Simulation summary

When the initial uptake of HfCl4 after the inhibitor acetylacetone (enol) (100 Pa; a layer with a one-molecule gap in each cell wherever it stays) on bare W(110) versus amorphous Si3N4 with 4.3 NH2 and 4.3 NH per nm² (precursor at 10 Pa) is calculated with transition-state theory on optB88-vdW//r2SCAN+rVV10 (no better than guessing on published processes) (remark: r2SCAN+rVV10 missed its lab check on sticking probabilities; first steps on ideal surfaces, not a film's selectivity; one patch of a glass that a learned potential made; the limits are for a further step that takes 1 s or no time; the slab has a lower form; this approach missed its lab check on selectivity; uptake on Si3N4 may be too high; uptake on W(110) may be too high), the lower limit of log10 of the uptake rate on W(110) over that on Si3N4 (150 °C) is 0.0, the lower limit of log10 of the uptake rate on W(110) over that on Si3N4 (250 °C) is 0.0, the upper limit of log10 of the uptake rate on W(110) over that on Si3N4 (150 °C) is 8.6 and the upper limit of log10 of the uptake rate on W(110) over that on Si3N4 (250 °C) is 7.4.